transition-state theory on r²SCAN+rVV10 predicts that the reaction MoO2(acac)2 → C10H13MoO6* + H* (by C-H scission, on the surface's metal atoms; MoO2(acac)2 = bis(acetylacetonato)dioxomolybdenum) on bare TiN(100) slab (cell footprint 1.78 nm², gas pressure set to 10 Pa) (remark: this method missed its lab check on sticking probabilities; crowded by its periodic images; with estimated vibrations) has a log10(k_−1/s⁻¹) for the reverse step at 250 °C of 3.5 and a log10 of the reaction probability per impingement at T = 250 °C of 0.0.
transition-state theory on rev-vdW-DF2//r²SCAN+rVV10 gives the reaction C8H20NSi* → CH2* + C7H18NSi* at a full inhibitor layer of butyl(dimethylamino)dimethylsilane (bound by SiMe2(nBu)(NMe2) → SiC8H20N* + ½ H2; 1.9 per nm²) on bare Ru(0001) (1.57 nm² cell) (remark: r2SCAN+rVV10 missed its lab check on layers' densities and losses; the products may lie far above their lowest places; with estimated vibrations) a log10(k_−1/s⁻¹) for the reverse step at 250 °C of 7.1.